DFT results

According to scalar-relativistic PBE0, an isolated system of one neutral yttrium atom and one neutral indium atom (b = 0 trajectory on the lowest electronic state found, as a function of relative translational energy) (remark: not checked against measurements) has an internuclear separation at closest approach for E = 1 eV of 2.265 Å, an internuclear separation at closest approach for E = 3 eV of 2.096 Å, an internuclear separation at closest approach for E = 10 eV of 1.814 Å, an internuclear separation at closest approach for E = 30 eV of 1.520 Å, an internuclear separation at closest approach for E = 100 eV of 1.198 Å and an internuclear separation at closest approach for E = 300 eV of 0.934 Å. At the r2SCAN+rVV10//rev-vdW-DF2 level, the reaction W((CH3)3CN)2(N(CH3)2)2* + O* → W(CH3C(CH2)(CH3)N)((CH3)3CN)(N(CH3)2)2* + OH* on W(110) (remark: the same calculation in rev-vdW-DF2 missed its lab check) shows an activation barrier with respect to the separately adsorbed reactants of 1.54 eV.